{"compound": "alpha-aluminum oxide", "system": "Cu_Al, 1×10^20 uncharged defects per cm³, each with 2 unpaired electrons", "method": "PBEsol (partly with r²SCAN force constants) + T-matrix and Boltzmann transport", "remark": "the same calculation in r2SCAN missed its lab check; leaves out scattering by the defect's spin or reorientation", "average phonon-defect relaxation rate 1/τ at 2 THz, force-constant change only [ns⁻¹]": 0.063, "average phonon-defect relaxation rate 1/τ at 3 THz, force-constant change only [ns⁻¹]": 0.33, "average phonon-defect relaxation rate 1/τ at 4 THz, force-constant change only [ns⁻¹]": 1.1, "average phonon-defect relaxation rate 1/τ at 6 THz, force-constant change only [ns⁻¹]": 8.6, "average phonon-defect relaxation rate 1/τ at 8 THz, force-constant change only [ns⁻¹]": 19, "average phonon-defect relaxation rate 1/τ at 12 THz, force-constant change only [ns⁻¹]": 38}
{"compound": "cubic indium(III) oxide", "system": "Mg_In, In site with C2 symmetry, charge state -1, free-carrier scattering neglected, defect concentration 1 × 10²⁰ cm⁻³", "method": "PBEsol (partly with r²SCAN force constants) + T-matrix and Boltzmann transport", "remark": "the same calculation in r2SCAN missed its lab check on dopants that give free carriers; the defect's scattering is probably a little low", "average phonon-defect relaxation rate 1/τ at 0.5 THz, force-constant change only [ns⁻¹]": 0.0033, "average phonon-defect relaxation rate 1/τ at 1 THz, force-constant change only [ns⁻¹]": 0.057, "average phonon-defect relaxation rate 1/τ at 1.5 THz, force-constant change only [ns⁻¹]": 0.33, "average phonon-defect relaxation rate 1/τ at 2 THz, force-constant change only [ns⁻¹]": 1.2, "average phonon-defect relaxation rate 1/τ at 3 THz, force-constant change only [ns⁻¹]": 12, "average phonon-defect relaxation rate 1/τ at 4 THz, force-constant change only [ns⁻¹]": 37}
{"compound": "3C-silicon carbide", "space_group": "F4̄3m", "system": "Mo_Si, net charge +2 per defect, number density 1 x 10^20/cm^3, scattering by free charge carriers excluded", "method": "HSE06 (partly with r²SCAN force constants) + T-matrix and Boltzmann transport", "remark": "the same calculation in r2SCAN missed its lab check on dopants that give free carriers; the defect's scattering is probably a little low; from a small supercell, whose images affect the defect strongly", "average phonon-defect relaxation rate 1/τ at 2 THz, force-constant change only [ns⁻¹]": 0.19, "average phonon-defect relaxation rate 1/τ at 3 THz, force-constant change only [ns⁻¹]": 0.97, "average phonon-defect relaxation rate 1/τ at 4 THz, force-constant change only [ns⁻¹]": 3.0, "average phonon-defect relaxation rate 1/τ at 6 THz, force-constant change only [ns⁻¹]": 13, "average phonon-defect relaxation rate 1/τ at 8 THz, force-constant change only [ns⁻¹]": 48, "average phonon-defect relaxation rate 1/τ at 12 THz, force-constant change only [ns⁻¹]": 53}
{"compound": "zinc(II) oxide", "system": "Ga_Zn, net charge +1 per defect, number density 1 x 10^20/cm^3, scattering by free charge carriers excluded", "method": "PBEsol (partly with r²SCAN force constants) + T-matrix and Boltzmann transport", "remark": "the same calculation in r2SCAN missed its lab check on dopants that give free carriers; the defect's scattering is probably a little low; the longest shear waves are probably too slow", "average phonon-defect relaxation rate 1/τ at 0.5 THz, force-constant change only [ns⁻¹]": 0.0080, "average phonon-defect relaxation rate 1/τ at 1 THz, force-constant change only [ns⁻¹]": 0.12}
{"compound": "indium(III) phosphide", "system": "Sn_P, net charge -1 per defect, number density 1 x 10^20/cm^3, scattering by free charge carriers excluded", "method": "HSE06 (partly with r²SCAN force constants) + T-matrix and Boltzmann transport", "remark": "the same calculation in r2SCAN missed its lab check on dopants that give free carriers; the defect's scattering is probably a little low", "average phonon-defect relaxation rate 1/τ at 0.5 THz, force-constant change only [ns⁻¹]": 0.018, "average phonon-defect relaxation rate 1/τ at 1 THz, force-constant change only [ns⁻¹]": 0.45, "average phonon-defect relaxation rate 1/τ at 1.5 THz, force-constant change only [ns⁻¹]": 7.6, "average phonon-defect relaxation rate 1/τ at 2 THz, force-constant change only [ns⁻¹]": 65, "average phonon-defect relaxation rate 1/τ at 3 THz, force-constant change only [ns⁻¹]": 42}
{"compound": "indium(III) arsenide", "system": "F_As, 1×10²⁰ cm⁻³ defects in the +2 charge state, F displaced from the lattice site on relaxation, without phonon–carrier scattering", "method": "HSE06 (partly with r²SCAN force constants) + T-matrix and Boltzmann transport", "remark": "the same calculation in r2SCAN missed its lab check on dopants that give free carriers; the defect's scattering is probably a little low", "average phonon-defect relaxation rate 1/τ at 0.5 THz, force-constant change only [ns⁻¹]": 0.78, "average phonon-defect relaxation rate 1/τ at 1 THz, force-constant change only [ns⁻¹]": 45, "average phonon-defect relaxation rate 1/τ at 1.5 THz, force-constant change only [ns⁻¹]": 75, "average phonon-defect relaxation rate 1/τ at 2 THz, force-constant change only [ns⁻¹]": 81}
{"compound": "zinc-blende Ge₀.₅Si₀.₅", "system": "Mg_Ge, ordered model, q = -2, n_def = 1×10²⁰ cm⁻³, without phonon-carrier scattering", "method": "PBEsol (partly with r²SCAN force constants) + T-matrix and Boltzmann transport", "remark": "the same calculation in r2SCAN missed its lab check on dopants that give free carriers; the change in the bonds probably reaches beyond the atoms calculated; the real, disordered material conducts heat much less well", "average phonon-defect relaxation rate 1/τ at 0.5 THz, force-constant change only [ns⁻¹]": 0.047, "average phonon-defect relaxation rate 1/τ at 1 THz, force-constant change only [ns⁻¹]": 0.87, "average phonon-defect relaxation rate 1/τ at 1.5 THz, force-constant change only [ns⁻¹]": 9.7, "average phonon-defect relaxation rate 1/τ at 2 THz, force-constant change only [ns⁻¹]": 160, "average phonon-defect relaxation rate 1/τ at 3 THz, force-constant change only [ns⁻¹]": 86, "average phonon-defect relaxation rate 1/τ at 4 THz, force-constant change only [ns⁻¹]": 74}
{"compound": "diamond cubic Si", "space_group": "Fd-3m", "system": "interstitial Cr, charge +1, 5 unpaired electrons, no free-carrier scattering, 1e20 defects/cm³", "method": "r²SCAN + T-matrix and Boltzmann transport", "remark": "this method missed its lab check on dopants that give free carriers; leaves out scattering by the defect's spin or reorientation", "average phonon-defect relaxation rate 1/τ at 1 THz, force-constant change only [ns⁻¹]": 0.0025, "average phonon-defect relaxation rate 1/τ at 1.5 THz, force-constant change only [ns⁻¹]": 0.012, "average phonon-defect relaxation rate 1/τ at 2 THz, force-constant change only [ns⁻¹]": 0.040, "average phonon-defect relaxation rate 1/τ at 3 THz, force-constant change only [ns⁻¹]": 0.54, "average phonon-defect relaxation rate 1/τ at 4 THz, force-constant change only [ns⁻¹]": 13, "average phonon-defect relaxation rate 1/τ at 6 THz, force-constant change only [ns⁻¹]": 40}
{"compound": "monoclinic hafnia", "system": "N_O, 3-fold O site, q = -1, 1e20 cm⁻³ defects, no phonon-carrier scattering", "method": "r²SCAN + T-matrix and Boltzmann transport", "remark": "this method missed its lab check on dopants that give free carriers; the defect's scattering is probably a little low; the host's anharmonic force constants fit less well than usual", "average phonon-defect relaxation rate 1/τ at 1.5 THz, force-constant change only [ns⁻¹]": 0.21, "average phonon-defect relaxation rate 1/τ at 2 THz, force-constant change only [ns⁻¹]": 0.84, "average phonon-defect relaxation rate 1/τ at 3 THz, force-constant change only [ns⁻¹]": 10, "average phonon-defect relaxation rate 1/τ at 4 THz, force-constant change only [ns⁻¹]": 15, "average phonon-defect relaxation rate 1/τ at 6 THz, force-constant change only [ns⁻¹]": 14, "average phonon-defect relaxation rate 1/τ at 8 THz, force-constant change only [ns⁻¹]": 21}
{"compound": "cubic carbon", "space_group": "Fd3̄m", "system": "Na_C, 1×10^20 uncharged defects per cm³, each with 3 unpaired electrons", "method": "r²SCAN + T-matrix and Boltzmann transport", "remark": "this method missed its lab check; leaves out scattering by the defect's spin or reorientation; rough, as a distortion around the defect is nearly unstable", "average phonon-defect relaxation rate 1/τ at 4 THz, force-constant change only [ns⁻¹]": 690, "average phonon-defect relaxation rate 1/τ at 6 THz, force-constant change only [ns⁻¹]": 27, "average phonon-defect relaxation rate 1/τ at 8 THz, force-constant change only [ns⁻¹]": 18, "average phonon-defect relaxation rate 1/τ at 12 THz, force-constant change only [ns⁻¹]": 51, "average phonon-defect relaxation rate 1/τ at 16 THz, force-constant change only [ns⁻¹]": 130, "average phonon-defect relaxation rate 1/τ at 24 THz, force-constant change only [ns⁻¹]": 110}
{"compound": "monoclinic gallium(III) oxide", "system": "As_O, 3-coordinated O site shared by two Ga tetrahedra, net charge +1, phonon–carrier scattering omitted, N_defect = 1×10^20 cm^-3", "method": "PBEsol (partly with r²SCAN force constants) + T-matrix and Boltzmann transport", "remark": "the same calculation in r2SCAN missed its lab check on dopants that give free carriers; the defect's scattering is probably a little low", "average phonon-defect relaxation rate 1/τ at 1.5 THz, force-constant change only [ns⁻¹]": 5.6, "average phonon-defect relaxation rate 1/τ at 2 THz, force-constant change only [ns⁻¹]": 92, "average phonon-defect relaxation rate 1/τ at 3 THz, force-constant change only [ns⁻¹]": 100, "average phonon-defect relaxation rate 1/τ at 4 THz, force-constant change only [ns⁻¹]": 110, "average phonon-defect relaxation rate 1/τ at 6 THz, force-constant change only [ns⁻¹]": 120}
{"compound": "zinc-blende BP", "space_group": "F-43m", "system": "Sb on P's site, neutral, 1e20 defects/cm³", "method": "PBEsol (partly with r²SCAN force constants) + T-matrix and Boltzmann transport", "remark": "the same calculation in r2SCAN missed its lab check", "average phonon-defect relaxation rate 1/τ at 1.5 THz, force-constant change only [ns⁻¹]": 0.0041, "average phonon-defect relaxation rate 1/τ at 2 THz, force-constant change only [ns⁻¹]": 0.013, "average phonon-defect relaxation rate 1/τ at 3 THz, force-constant change only [ns⁻¹]": 0.075, "average phonon-defect relaxation rate 1/τ at 4 THz, force-constant change only [ns⁻¹]": 0.33, "average phonon-defect relaxation rate 1/τ at 6 THz, force-constant change only [ns⁻¹]": 6.5, "average phonon-defect relaxation rate 1/τ at 8 THz, force-constant change only [ns⁻¹]": 27}
{"compound": "zinc-blende boron arsenide", "system": "Sb_B, net charge +2 per defect, number density 1 x 10^20/cm^3, scattering by free charge carriers excluded", "method": "PBEsol (partly with r²SCAN force constants) + T-matrix and Boltzmann transport", "remark": "the same calculation in r2SCAN missed its lab check on dopants that give free carriers; from a small supercell, whose images affect the defect strongly", "average phonon-defect relaxation rate 1/τ at 1.5 THz, force-constant change only [ns⁻¹]": 0.19, "average phonon-defect relaxation rate 1/τ at 2 THz, force-constant change only [ns⁻¹]": 0.73, "average phonon-defect relaxation rate 1/τ at 3 THz, force-constant change only [ns⁻¹]": 8.3, "average phonon-defect relaxation rate 1/τ at 4 THz, force-constant change only [ns⁻¹]": 100, "average phonon-defect relaxation rate 1/τ at 6 THz, force-constant change only [ns⁻¹]": 46, "average phonon-defect relaxation rate 1/τ at 8 THz, force-constant change only [ns⁻¹]": 26}
{"compound": "zinc-blende GaAs", "space_group": "F-43m", "system": "Nb on Ga's site, neutral, 2 unpaired electrons, 1e20 defects/cm³", "method": "r²SCAN + T-matrix and Boltzmann transport", "remark": "this method missed its lab check; leaves out scattering by the defect's spin or reorientation", "average phonon-defect relaxation rate 1/τ at 0.5 THz, force-constant change only [ns⁻¹]": 0.026, "average phonon-defect relaxation rate 1/τ at 1 THz, force-constant change only [ns⁻¹]": 0.52, "average phonon-defect relaxation rate 1/τ at 1.5 THz, force-constant change only [ns⁻¹]": 4.1, "average phonon-defect relaxation rate 1/τ at 2 THz, force-constant change only [ns⁻¹]": 28, "average phonon-defect relaxation rate 1/τ at 3 THz, force-constant change only [ns⁻¹]": 22, "average phonon-defect relaxation rate 1/τ at 4 THz, force-constant change only [ns⁻¹]": 2.3}
{"compound": "gallium(III) nitride", "system": "Se_N, net charge +1 per defect, number density 1 x 10^20/cm^3, scattering by free charge carriers excluded", "method": "r²SCAN + T-matrix and Boltzmann transport", "remark": "this method missed its lab check on dopants that give free carriers; the defect's scattering is probably a little low", "average phonon-defect relaxation rate 1/τ at 1 THz, force-constant change only [ns⁻¹]": 0.024, "average phonon-defect relaxation rate 1/τ at 1.5 THz, force-constant change only [ns⁻¹]": 0.14, "average phonon-defect relaxation rate 1/τ at 2 THz, force-constant change only [ns⁻¹]": 0.57, "average phonon-defect relaxation rate 1/τ at 3 THz, force-constant change only [ns⁻¹]": 6.7, "average phonon-defect relaxation rate 1/τ at 4 THz, force-constant change only [ns⁻¹]": 78, "average phonon-defect relaxation rate 1/τ at 6 THz, force-constant change only [ns⁻¹]": 49}
{"compound": "aluminum nitride", "system": "C_N, net charge -1 per defect, number density 1 x 10^20/cm^3, scattering by free charge carriers excluded", "method": "PBEsol (partly with r²SCAN force constants) + T-matrix and Boltzmann transport", "remark": "the same calculation in r2SCAN missed its lab check on dopants that give free carriers; the defect's scattering is probably a little low; the change in the bonds probably reaches beyond the atoms calculated", "average phonon-defect relaxation rate 1/τ at 2 THz, force-constant change only [ns⁻¹]": 0.067, "average phonon-defect relaxation rate 1/τ at 3 THz, force-constant change only [ns⁻¹]": 0.43, "average phonon-defect relaxation rate 1/τ at 4 THz, force-constant change only [ns⁻¹]": 1.6, "average phonon-defect relaxation rate 1/τ at 6 THz, force-constant change only [ns⁻¹]": 22, "average phonon-defect relaxation rate 1/τ at 8 THz, force-constant change only [ns⁻¹]": 22, "average phonon-defect relaxation rate 1/τ at 12 THz, force-constant change only [ns⁻¹]": 12}